When CaLaCu3 in Cmcm is calculated with DFT (r2SCAN), the average Bader charge of Ca is 1.28 e, the average Bader charge of La is 1.43 e and the average Bader charge of Cu is -0.91 e. When Nd2O12W3 in C2/c is calculated with r2SCAN shifted to the HSE06 gap, the real part of the refractive index for E ∥ b at 589 nm is 2.00, the n (λ = 589 nm, E at 30° to a) is 2.04 and the index of refraction at 589 nm for light polarized 10° from the c-axis is 2.06. We ran r2SCAN+U on CoCrNiO4 in P4_122 and found that its average Bader charge of Ni is 1.34 e, its average Bader charge of Co is 1.61 e, its average Bader charge of Cr is 1.89 e and its average Bader charge of O is -1.21 e. We ran DFT (r2SCAN) on Ni2IrPd in R-3m and found that its mean atomic volume is 12.9 Å3/atom. We ran DFT (r2SCAN) on AuMnS2 in R-3m and found that its magnetic moment at the Mn site is 3.84 μ_B and its magnetic moment at the S site is -0.06 μ_B. We ran r2SCAN+U on CoLi4MnO6 in C2 and found that its electron DOS effective mass is 11 m₀, its effective DOS N_c (T = 300 K) is 9.6e+20 cm⁻³, its CB1–CB2 separation within the CBM spin channel is 0.16 eV, its hole mass is 4.5 m₀, its hole density-of-states effective mass is 7.3 m₀ and its valence-band effective DOS at 300 K is 5e+20 cm⁻³. When Au2Ga2MgZr in P-6m2 is calculated with DFT (r2SCAN), the unscreened free-carrier plasma energy ħω_p is 4.41 eV, the lowest bulk plasmon energy is 13.82 eV, the fraction of incident sunlight absorbed by an opaque specimen is 47 %, the T_vis of a 10 nm film is 30 %, the hyperbolic bandwidth is 0.00 eV and the average interband ε₂ between 800 and 2500 nm is 25. We ran DFT (r2SCAN) on AgIr2Sc4 in R-3m and found that its λ at the reflectance dip is 440 nm and its reflectivity at the dip is 39 %.